DFT results

crystal, case, method, remark, potential energy of interaction with the atoms 0.25 Å apart [eV], potential energy of interaction with the atoms 0.3 Å apart [eV], potential energy of interaction with the atoms 0.35 Å apart [eV], potential energy of interaction with the atoms 0.4 Å apart [eV], potential energy of interaction with the atoms 0.45 Å apart [eV], potential energy of interaction with the atoms 0.5 Å apart [eV]
free pair of neutral chromium and selenium atoms, "lowest electronic state found, relative to the separated-atom limit", scalar-relativistic ωB97M-V, not checked against measurements, 8640.9, 5639.0, 3900.0, 2660.9, 1851.1, 1328.5